a 6-layer stack of BN in Ab Ca Bc Ca Ab Bc stacking (sites lettered from the bottom, anions in capitals) was studied in rev-vdW-DF2 with spin-orbit coupling (remark: not checked against measurements), where its proportion of the conduction-band-edge state localised in layer 5 from the bottom equals 38 % and its proportion of the conduction-band-edge state localised in layer 6 from the bottom equals 32 %.